Calculated properties

MACE-MPA-0 (machine-learned potential) gives tetragonal Cd1 In2 N4 Si1 (space group I-42m, tetragonal) (pressurized to 10 GPa) a V/N of 13.1 A^3/atom.